Calculated properties

a (001) superlattice of rock-salt SrO and BaO (2 and 1 cation planes in turn, stress-free, space group I4/mmm, pseudocubic axes a ≤ b, single domain at 0 K and fixed strain) was studied in GGA-PBEsol (remark: not checked against measurements), where its avg. static dielectric constant κ equals 42.8, its cross-plane static dielectric constant κ equals 61.6, its static dielectric constant along a equals 33.3, its b-axis static k value equals 33.3 and its εc(0) equals 61.6.